With r²SCAN+SOC, we obtain for CoGa2 (P4/mmm) a DOS near EF (about ±0.2 eV) of 0.511 states/eV per atom. With LDA, we obtain for RbMnC3N3 (Fm-3m) a calculated band gap of 0.00 eV.